Within r²SCAN+U, Li2AgNpCl8 (P-1) is found to have a magnitude of the Ag spin magnetic moment with spin-orbit coupling of 0.38 μ_B, a magnitude of the Np spin magnetic moment with spin-orbit coupling of 2.70 μ_B and a net spin moment with SOC of 1.88 μB per formula unit.
Within r²SCAN+rVV10, K4NdEr3Se8 (R-3m) is found to have a VB1–VB2 splitting of 0.00 eV.
Ba2Sr3Ga5Sn (P-6m2) was studied in DFT-r2SCAN, where its σ_abs/V for a small spherical nanoparticle in water at λ = 400–700 nm equals 17 μm²/μm³ and its σ_abs/V for a small spherical nanoparticle in water at λ = 700–1350 nm equals 4.5 μm²/μm³.
Within DFT-r2SCAN, La2RuIr3Ge4 (P-4m2) is found to have a plasma frequency ωp of 3.68 eV, a square root of the mean-square Fermi velocity of 4.53 ×10⁵ m/s, a product of electrical resistivity ρ and carrier mean free path λ of 17.9 ×10⁻¹⁶ Ω m², a minimum plasma frequency of 1.63 eV, a maximum Drude plasma frequency of 4.36 eV and a ρ0λ along the best axis of 13.1 ×10⁻¹⁶ Ω m².